formula	space group	method	remark	result
orthorhombic URaSi₂O₈	Cmcm	DFT (r2SCAN)	-	E_f -3.2 eV atom⁻¹
orthorhombic BiCo₅Sc₁₂	Immm	DFT (r2SCAN)	-	6p-projected electron count per Bi site in the occupied bands 4.1; normalized first moment of the occupied Bi 6p projected density of states about EF -3.30 eV
triclinic C₁₂H₁₇NO₃	P1̄	r2SCAN+rVV10	-	distance between the nearest hydrogen and oxygen atoms 0.99 Å; distance between the nearest carbon and hydrogen atoms 1.08 Å; distance between the nearest carbon and oxygen atoms 1.21 Å; shortest C–C distance 1.39 Å; distance between the nearest oxygen and nitrogen atoms 1.45 Å
tetragonal AuVHf₂N	P4/mmm	DFT (r2SCAN)	-	mean atoms-in-molecules (AIM) charge on Hf 1.69 e; mean atoms-in-molecules (AIM) charge on V 0.94 e; mean atoms-in-molecules (AIM) charge on Au -2.30 e; mean atoms-in-molecules (AIM) charge on N -2.03 e
monoclinic Na₃LiC₂O₆	C2/m	DFT (r2SCAN)	-	effective mass of holes in the b direction 1.7 m₀; valence-band hole effective mass at an angle of 5° to a 3.5 m₀
Ce2ThO6	Immm	DFT (r2SCAN)	-	atomic volume 14 Å3/atom
tetragonal GaZn₂Mn	P4/mmm	DFT (r2SCAN)	-	total magnetic moment per atom 0.8 Bohr magnetons per atom
rhombohedral Al₂Fe₁₅Nd₂	R3̄m	DFT (r2SCAN)	4f levels left out	calculated band-gap energy 0.0 eV